Calculated properties

formula & symmetry & system & theory & remark & result \\
\hline
SiHF$_{2}$(ads) → SiF$_{2}$(ads) + H(ads) on Si-terminated tetragonal WSi$_{2}$(112) & - & - & harmonic transition-state theory on optB88-vdW//rev-vdW-DF2 & the same calculation in rev-vdW-DF2 missed its lab check on barriers & log10 of the forward rate constant in s⁻¹ (200 °C) 5.4; log10 of the forward rate constant in s⁻¹ (300 °C) 6.5; log10 of the forward rate constant in s⁻¹ (400 °C) 7.3; log10 of the backward rate constant in s⁻¹ (300 °C, per site at unit coverages) 5.3 \\
aqueous cleavage of the Si-H bond of Si(SiH3)(NH2)(OH)-H (a cluster model of silicon with nitrogen) by water & - & 3 further explicit waters, in pure water, associative path & DLPNO-CCSD(T)/CBS//B3LYP-D4 plus ωB97M-V/SMD solvation & this method missed its lab check; probably overstates the barrier, as another protonated group would leave first & Gibbs energy barrier at 25 °C (largest rise from the reactants or any minimum reached first) 93.8 kJ/mol; log10 of the Eyring rate per bond in s⁻¹ (25 °C, in pure water) -3.6 \\
β-Si$_{3}$N$_{4}$(0001) bearing 6.0 NH$_{2}$ groups and 6.0 NH groups per nm² & - & reaction N-H* + SiH4 → N-SiH3* + H2 (first ligand exchange), 1.50 nm² cell & ωB97M-V//r²SCAN+rVV10 with a CCSD(T) cluster correction & r2SCAN+rVV10 missed its lab check on barriers & activation barrier (from the adsorbed state) 1.68 eV; transition-state energy (relative to the separated reactants) 1.42 eV; reverse barrier (from the adsorbed products) 2.09 eV; overall barrier (largest rise from any state to a later one, desorption included) 1.68 eV \\
clean (111) surface of rhodium & - & O atom (in CO; bonded to C) of reacted COS (split into CO (on Rh) and S (on Rh)), coverage 1.01 per nm² & r²SCAN ΔSCF on r²SCAN+rVV10 geometries & not checked against measurements; other products may be lower & core-level O 1s binding-energy shift (relative to O bonded to C in gaseous COS, after adding the adsorbate-free surface's work function) -4.98 eV; initial-state part of the O 1s shift (relative to O bonded to C in gaseous COS, after adding the adsorbate-free surface's work function) -1.00 eV; final-state (screening) part of the O 1s shift (relative to O bonded to C in gaseous COS, after adding the adsorbate-free surface's work function) -3.98 eV \\
the reactant complex of the gas-phase ligand exchange MoF6 + Al(CH3)2Cl → MoClF5 + Al(CH3)2F & - & singlet & ωB97X-D3(BJ) & - & Mo-F distance (bond that the reaction breaks) 1.88 Å; Mo-F Mayer bond order (bond that the reaction breaks) 0.68; Al-Cl distance (bond that the reaction breaks) 2.14 Å; Al-Cl Mayer bond order (bond that the reaction breaks) 1.06; Mo-Cl distance (bond that the reaction forms) 3.99 Å; Mo-Cl Mayer bond order (bond that the reaction forms) 0.03 \\
antiperovskite Ti$_{3}$AlN & - & r2SCAN structure & DFT (PBEsol) & the lattice has imaginary phonons at 295 K in one or more functionals & mean Fermi velocity 1.87 ×10⁵ m/s \\
O-transfer channel of the gas-phase MoO$_{2}$F$_{2}$ + CO reaction leading to MoOF$_{2}$ + CO$_{2}$ & - & - & ωB97M-V//ωB97X-D3(BJ) & - & Eckart tunneling factor at the highest transition state (100 °C, singlet path) 1.2; Eckart tunneling factor at the highest transition state (200 °C, singlet path) 1.1; Eckart tunneling factor at the highest transition state (300 °C, singlet path) 1.1; Eckart tunneling factor at the highest transition state (400 °C, singlet path) 1.1 \\
Pt & Fm$\bar{3}$m & Mn substituting for Pt at an intrinsic stacking fault (ISF) on (111) & RPBE on r²SCAN geometries & not checked against measurements & segregation energy (on the site nearest the fault plane, negative if bound) 0.003 eV; segregation energy (on the lowest site near the fault, negative if bound) -0.042 eV \\
La,Ce-codoped t-ZrO$_{2}$ (P42/nmc) with 12.5% La and 6.25% Ce on the cation sublattice and 3.12% of O sites vacant for charge compensation & - & stress-free, one quasi-random Zr26La4Ce2O62 cell & r²SCAN+rVV10 & this method missed its lab check; the tetragonal cell is distorted, and is tetragonal only on average & mean static permittivity (at fixed strain) 34.8; lowest principal static permittivity (at fixed strain) 28.3; middle principal static permittivity (at fixed strain) 30.5; highest principal static permittivity (at fixed strain) 45.5 \\
second transition state in the aqueous cleavage of the Si-C bond of Si(OH)3-CH2Cl (a cluster model of a low-k film, as made or after a plasma) by HF2⁻ & - & 3 further explicit waters, etchant at 1 mol/L, associative path; at this point: Si-C breaks and 3 H transfers & B3LYP-D4/C-PCM & - & Si-C distance (bond to the leaving group) 2.757 Å; magnitude of the imaginary frequency 382 cm-1 \\
the gas-phase dissociative electron attachment e⁻ + GeOI → GeO + I⁻ & - & - & B2GP-PLYP-D3(BJ)//ωB97X-D3(BJ) & not checked against measurements & thermochemical threshold energy at 0 K -2.73 eV \\
H-covered Si(001)-2×1 & - & reaction GeCl4(g) + H* → GeCl3* + HCl(g) (exchange with a surface group; the two bonds swap partners) at a surface Si atom, 2.36 nm² cell & r²SCAN+rVV10 & - & Ge-Si distance at the transition state (a bond that the reaction forms) 2.91 Å; Cl-H distance at the transition state (a bond that the reaction forms) 2.04 Å; Ge-Cl distance at the transition state (a bond that the reaction breaks) 3.02 Å; Si-H distance at the transition state (a bond that the reaction breaks) 1.78 Å; lower bound on the transition state's imaginary frequency 521 cm-1 \\
monoclinic HfO$_{2}$ & - & F dopant on an O site neighboring H at an interstitial site, charge -2, on the O site with 4 Hf at 2.14 to 2.25 Å, atom: Hf with 1 H at 2.02 Å, 6 O at 2.06 to 2.33 Å and 1 F at 2.31 Å, 2.0 Å from the defect & r²SCAN ΔSCF & such values missed their lab check, which had only other elements; the frozen core may make Hf's shifts 10 to 20% too large & core-level Hf 4f binding-energy shift (relative to the perfect crystal) -1.42 eV; initial-state part of the Hf 4f shift (relative to the perfect crystal) -0.66 eV; final-state (screening) part of the Hf 4f shift (relative to the perfect crystal) -0.76 eV \\
OH-terminated α-cristobalite SiO$_{2}$(101), 4.9 single SiOH/nm² & - & reaction O-H* + SiMe3Cl + pyridine → O-SiMe3* + pyridine·HCl (first ligand exchange), 1.63 nm² cell & ωB97M-V//r²SCAN+rVV10 with a CCSD(T) cluster correction & r2SCAN+rVV10 missed its lab check on barriers & activation barrier (from the adsorbed state) 1.03 eV; transition-state energy (relative to the separated reactants) -0.36 eV; reverse barrier (from the adsorbed products) 1.28 eV; overall barrier (largest rise from any state to a later one, desorption included) 1.03 eV \\
amorphous Ga-Zn oxide (Ga:Zn = 1:1) & - & Zn atom (with a share of the trapped electrons; neighbours O at 1.98, 1.98 and 2.29 Å; nearest metal Zn at 2.51 Å; 2.93 Å from the defect) at interstitial H (charge -1; as a hydroxyl; nearest metals Ga at 2.3 Å, Zn at 2.5 Å, Zn at 2.8 Å, Zn at 2.9 Å and Zn at 3.0 Å) & DFT (r2SCAN) & a learned potential made the glass; metals trap two of the electrons, and in HSE06 such forms are almost never as stable as charge +1; includes a lasting rearrangement of the glass & gain of s electrons in the atom's sphere (relative to the same atom without the defect) 0.10 \\
TaSi$_{2}$ & P6$_{2}$22 & - & PBEsol + defect scattering theory & not checked against measurements; this defect holds the excess only above a site fraction of about 5e-12 at 400 °C & residual resistivity per at.% of excess Ta (dilute limit, with Ta on Si's site as the compensating defect) 55.2 μΩ cm \\
dimerized Ge(100)-(2×1) slab with one Ge–OH and one Ge–H bond per dimer (all Ge–OH on the same side of the row) & - & band of the O-H stretch of weakly hydrogen-bonded OH bonded to Ge (2 modes per cell) at the reacting site after the step O-H* + SiMe3(NMe2) → O-SiMe3* + HNMe2, 1.3 nm² cell & r²SCAN+rVV10 & the product may have lower forms & mean length of the stretching bonds 0.970 Å; Cartesian force constant between the bond's two atoms (along the bond) 46.8 eV/Å²; hydrogen-bond length from H to O 2.36 Å \\
wurtzite GaN doped with 16.7% In on the cation sites & - & (0001) film at +2% biaxial strain, one quasi-random Ga40In8N48 cell & DFT (PBEsol) & the same calculation in HSE06 missed its lab check & calculated band gap (counting any defect levels) 1.18 eV \\
reaction Ti(CH3CH(CH3)O)* + H* → Ti* + CH3CH(CH3)OH* on Al-terminated Al3Ti(110) & - & - & r²SCAN+rVV10//rev-vdW-DF2 & the same calculation in rev-vdW-DF2 missed its lab check; only an estimate, as no saddle converged & activation barrier from the separately adsorbed reactants 2.32 eV \\
La$_{3}$Pd$_{5}$Si & Imma & r2SCAN structure, axes a < c < b & r²SCAN + SOC + Boltzmann transport with a constant mean free path & not checked against measurements & transverse orbital magnetoresistance Δρ/ρ (averaged over three axes, with field times mean free path at 100 T nm) 3.3 %; transverse orbital magnetoresistance Δρ/ρ (averaged over three axes, with field times mean free path at 1000 T nm) 80 %; longitudinal orbital magnetoresistance Δρ/ρ (averaged over three axes, with field times mean free path at 100 T nm) 1.5 %; longitudinal orbital magnetoresistance Δρ/ρ (averaged over three axes, with field times mean free path at 1000 T nm) 31 % \\
rutile cell of 8 TiO$_{2}$ formula units with substitution of 2 La for Ti and 2 F for O & - & lowest arrangement found, stress-free, space group P1, the ideal rutile cell's axes a ≤ b & DFT (PBEsol) & the same calculation in r2SCAN+rVV10 missed its lab check; the rutile cell is partly reconstructed; undoped rutile TiO2 comes out much too soft & soft-mode frequency along a 160 cm-1; soft-mode frequency along b 160 cm-1; soft-mode frequency along c 130 cm-1; soft-mode share of the ionic permittivity along a 0.14; soft-mode share of the ionic permittivity along b 0.13; soft-mode share of the ionic permittivity along c 0.18 \\
hydroxylated wurtzite ZnO(0001) surface with a bridging OH density of 5.6 nm⁻² & - & reaction O-H* + O-GaMe2* → (O)2GaMe* + CH4 (later ligand exchange; following O-H* + GaMe3 → O-GaMe2* + CH4; the grafted Ga is bonded to one O and one OH of the surface), 1.08 nm² cell & RPBE//r²SCAN+rVV10 & r2SCAN+rVV10 missed its lab check on barriers; may be largely strain; the polar slab has an unscreened field & activation barrier (from an intermediate) 1.24 eV; reverse barrier (from an intermediate) 0.90 eV \\
gaseous BrCl & - & name: bromine monochloride & ωB97M-V//ωB97X-D3(BJ) & - & Br 4p share of the orbital emptied by vertical ionization 64 %; Cl 3p share of the orbital emptied by vertical ionization 36 %; root-mean-square radius of the orbital emptied by vertical ionization 1.6 Å \\
five-coordinate site of GaF$_{3}$(01$\bar{1}$2) & - & ligand transfer F* + SiHCl(CH3)2 → Cl* + SiHF(CH3)2, which hands Cl to a top Ga atom (originally bonded to 5 F), 2.01 nm² cell & ωB97M-V//r²SCAN+rVV10 & r2SCAN+rVV10 missed its lab check on barriers & activation barrier (from the adsorbed state) 0.48 eV; transition-state energy (relative to the separated reactants) -0.66 eV; reverse barrier (from the adsorbed products) 0.75 eV \\
rock salt-type GaN:Ca,Ge (8.33% Ca, 8.33% Ge, relative to all cations) & - & stress-free, one quasi-random Ga40Ca4Ge4N48 cell & DFT (LDA) & the same calculation in HSE06 missed its lab check & calculated band gap (counting any defect levels) 1.06 eV \\
the gas-phase ligand exchange SiH2I2 + Zn(C2H5)2 → SiHI2CH2CH3 + ZnH(C2H5) & - & - & PBE0-D3(BJ)//ωB97X-D3(BJ) & not checked against measurements & reaction enthalpy at 298 K -44.1 kJ/mol \\
the gas-phase ligand exchange Rh(Me-amd)(CO)2 + AlH3 → RhH(CO)2 + AlH2(Me-amd) & - & Me-amd: N,N'-dimethylacetamidinate & PBE0-D3(BJ) on a saddle from the learned potential OrbMol-v2 & not checked against measurements; DFT didn't confirm this saddle & transition-state electronic energy relative to the separated reactants (singlet path, step 2 of 2) -176.8 kJ/mol \\
w-Al$_{0.917}$La$_{0.083}$N with a 180° domain wall on (11$\bar{2}$0) & - & the armchair inversion boundary, one random arrangement of 240 sites & r²SCAN on r²SCAN+rVV10 geometries & not checked against measurements & wall energy 219 mJ/m²; mean barrier for the wall to move one step, held flat 275 mJ/m² \\
WOCl$_{3}$ & P4$_{2}$/mnm & - & optB88-vdW//rev-vdW-DF2 & not checked against measurements; has imaginary modes & harmonic free energy of formation at 200 °C (from solid W and O2 gas at 1 bar and Cl2 gas at 1 bar) -1.165 eV/atom; harmonic free energy of formation at 300 °C (from solid W and O2 gas at 1 bar and Cl2 gas at 1 bar) -1.100 eV/atom; harmonic free energy of formation at 400 °C (from solid W and O2 gas at 1 bar and Cl2 gas at 1 bar) -1.037 eV/atom \\
F2 adsorbed on AlN(0001), with NH2 on three in four of the top Al atoms and NH3 on the rest & - & coverage 1.00 per nm², reacted: split into HF (with H from the surface, unbound) and F (on Al), 1 F-F bond opened & r²SCAN+rVV10 & the slab has an unscreened polarization field & nonlocal dispersion term of the adsorption energy -0.09 eV \\
gaseous PbEt2 & - & - & ωB97M-V//PBE0-D3(BJ) & - & ground-state spin multiplicity 1 \\
Hf$_{5}$CuSb$_{3}$ & P6$_{3}$/mcm & r2SCAN structure & HSE06 + Boltzmann transport with a constant mean free path & the same calculation in r2SCAN missed its lab check; so anisotropic that a polycrystal's value can lie far from the mean & apparent carrier density from the size of the mean Hall coefficient at 295 K 1.35 ×10²² cm⁻³; Hall mobility at 295 K per nm of mean free path 2.08 cm²/(V s) \\